First-principles data

crystal  space group  theory  result
Nb2MoAl9  Fmmm  DFT-r2SCAN  density 4.698 g/cm³; mean distance to the nearest neighbour 2.688 Å; lattice constant a 5.398 Å; lattice constant b 8.483 Å; lattice constant c 16.20 Å; mean distance from Nb to its 12 nearest neighbours 2.804 Å
TiW3  P4/mmm  DFT-r2SCAN  density 15.72 g/cm³; mean distance to the nearest neighbour 2.732 Å; lattice constant a 3.150 Å; lattice constant c 6.383 Å; mean distance from the Ti site to its 8 nearest neighbours 2.757 Å
Sr3In4  Immm  DFT-r2SCAN  density 5.105 g/cm³; mean distance to the nearest neighbour 3.163 Å; lattice constant a 4.417 Å; lattice constant b 4.924 Å; lattice constant c 21.60 Å; mean distance from the In site to its first shell of neighbours 2.937 Å
CaTlInBrCl3  Cm  DFT-r2SCAN  density 3.978 g/cm³; mean distance to the nearest neighbour 2.836 Å; lattice constant a 13.75 Å; lattice constant b 4.151 Å; lattice constant c 8.837 Å; β of the conventional cell 115.5 °
Ba2ScAuO4  P4/mmm  DFT-r2SCAN  density 6.794 g/cm³; mean distance to the nearest neighbour 2.217 Å; lattice constant a 4.127 Å; lattice constant c 8.332 Å; mean distance from the Au site to its 2 nearest neighbours 1.994 Å
Ga4AlAsBi4  R3m  DFT-r2SCAN  density 6.693 g/cm³; mean distance to the nearest neighbour 2.658 Å; lattice constant a 4.403 Å; lattice constant c 53.95 Å; mean distance from the Bi site to its 4 nearest neighbours 2.725 Å
NiAu3  I4/mmm  DFT-r2SCAN  density 17.08 g/cm³; mean distance to the nearest neighbour 2.809 Å; lattice constant a 4.004 Å; lattice constant c 7.880 Å; shortest distance from Au to another atom 2.809 Å
Zr2SiGeO8  I-4m2  DFT-r2SCAN  density 5.003 g/cm³; mean distance to the nearest neighbour 1.758 Å; lattice constant a 6.673 Å; lattice constant c 6.128 Å; mean distance from the Zr site to its first shell of neighbours 2.175 Å